hexagonal NbAl5 in #182 (+1.6% [0001] uniaxial strain, lateral dimensions fixed) was studied in AM05 (remark: doubtful: the average over energy may be far from the value at the Fermi level itself, and can even change the other way), where its N(E) within ~0.4 eV of EF equals 0.506 states/eV per atom. Within SevenNet-0 (machine-learned potential), orthorhombic Nb3Mo2CN4 in #38 is found to have an E_form of -0.61 eV/atom. Within PBEsol, MgZnSi2O6 in R3 (remark: without LO-TO splitting) is found to have a highest-frequency Γ mode without LO–TO splitting of 770 cm-1. Within PET-OMat-S (machine-learned potential), rhombohedral Co3Ge2Se2 in #166 is found to have a bulk modulus B0 of 95 GPa. tetragonal Hf2AgCd in #99 (biaxially strained by +3% in the (001) plane) was studied in PBEsol (remark: doubtful), where its N(E) within ~0.2 eV of EF equals 0.299 states/eV per atom. Within LAK, ZrTiN2 in C2/m is found to have a N(E) within ~0.2 eV of EF of 0.398 states/eV per atom. Within PBE, tetragonal ZrSiO4 in #115 is found to have an E_form of -2.56 eV/atom. As measured, ZrSiO4 (tetragonal, I41/amd) has a formation enthalpy of -486.4 kcal/mol (298 K). Within MACE-MPA-0 (machine-learned potential), NbMoN2 in P-3m1 is found to have a C44 of 151.2 GPa.